Crystal, Functional, Remark, Thermochemical threshold energy at 0 K [eV]
"electron-induced cleavage of a free TaCl3(NH2) molecule into neutral TaCl3, the NH2⁺ fragment ion and 2 outgoing electrons", ωB97M-V//ωB97X-D3(BJ), not checked against measurements; a ground state's spin is unsure; spin-contaminated, 15.12
gas-phase EI fragmentation CH2FBr + e⁻ → [CH2Br]⁺ + F + 2e⁻, B2GP-PLYP-D3(BJ)//ωB97X-D3(BJ), this method's mean absolute error is over its lab check's limit, 13.16
gas-phase ion-pair formation e⁻ + Mn(MeCp)(CO)3 → Mn(CO)3⁺ + MeCp⁻ + e⁻, r2SCAN-D4//ωB97X-D3(BJ), not checked against measurements; the double hybrid and the other functionals disagree, 10.60
ion-pair production in the gas phase (e + TeO(OH)2 → TeO(OH)⁺ + OH⁻ + e), ωB97M-V//ωB97X-D3(BJ), not checked against measurements, 10.23
gas-phase negative ion formation via e⁻ + CoClBr → CoCl⁻ + Br, B2GP-PLYP-D3(BJ)//ωB97X-D3(BJ), not checked against measurements, 2.33
gas-phase negative ion formation via e⁻ + GeH2Br → GeH2⁻ + Br, CCSD(T)//ωB97X-D3(BJ), not checked against measurements, 1.32
the gas-phase dissociative ionization e⁻ + SF2Br → SFBr⁺ + F + 2 e⁻, r2SCAN-D4//ωB97X-D3(BJ), not checked against measurements, 11.73
gas-phase dissociative electron attachment e⁻ + Rh(OMe)3 → Rh(OMe)2 + OCH3⁻, PBE0-D3(BJ)//ωB97X-D3(BJ), not checked against measurements, 0.72
gas-phase dissociative ionization e⁻ + InMe3(NHMe2) → InMe3 + HNMe2⁺ + 2 e⁻, ωB97M-V//ωB97X-D3(BJ), not checked against measurements, 9.00
reaction Ni(CO)2(OH2)(g) + e⁻ → Ni(CO)(OH2)⁻(g) + CO(g), B2GP-PLYP-D3(BJ)//ωB97X-D3(BJ), not checked against measurements, 1.09
the gas-phase dissociative ionization e⁻ + BMe(OH2) → B(OH2) + CH3⁺ + 2 e⁻, r2SCAN-D4//ωB97X-D3(BJ), not checked against measurements, 13.71
"dissociative (e,2e) reaction of gas-phase SbF4 leading to neutral SbF3 and the F⁺ ion", r2SCAN-D4//ωB97X-D3(BJ), not checked against measurements, 19.41